DFT results

According to RPBE, AlGaInN3 (space group P3m1, trigonal) has a formation energy from the elements of -0.35 eV atom⁻¹.